Computed values

r2SCAN gives AuCuO2 [#12] an electron occupation of the 3d subshell per copper atom of 9.1, an E_F-referenced center of mass of the occupied Cu 3d partial DOS of -3.19 eV, an electron occupation of the 5d subshell per gold atom of 9.3, an E_F-referenced center of mass of the occupied Au 5d partial DOS of -3.79 eV, an electron occupation of the 2p subshell per oxygen atom of 5.0 and an E_F-referenced center of mass of the occupied O 2p partial DOS of -4.46 eV.
r2SCAN predicts that SnGaCu4 [#63] has a mean Bader charge on copper atoms of -0.12 e, a mean Bader charge on gallium atoms of 0.24 e and a mean Bader charge on tin atoms of 0.24 e.
r2SCAN predicts that ZrRhZnIn [F-43m] has a plasma energy of 1.86 eV, a root mean square (RMS) electron velocity on the Fermi surface of 2.26 ×10⁵ m/s and a figure of merit ρ_0λ of 36.5 ×10⁻¹⁶ Ω m².
r2SCAN predicts that TiCa6O8 [#225] has a B_0 of 115 GPa.